First-principles data

Q: What does r2SCAN+U+rVV10 give for KCuCrCl₆ in C2?
A: The hole effective mass along a is 18 m0.

Task: estimate the r2SCAN+rVV10 result for C₁₁H₁₂N₂O₂ in P1̄.
Answer: effective mass of holes at an angle of 14° to [111] 20 m0 and mh* (11° from b) 40 m0

Q: What does r2SCAN+U give for LiV₃O₆ in P1?
A: The effective mass of holes at an angle of 11° to [11̄1] is 4.0 m0, the effective mass of holes at an angle of 14° to [110] is 13 m0 and the effective mass of holes at an angle of 10° to [11̄1̄] is 30 m0.

Task: estimate the DFT-r2SCAN result for Na₄PbCl₆ in Cmcm.
Answer: hole effective mass along a 1.3 m0, hole effective mass along b 3.6 m0 and hole effective mass along [001] 20 m0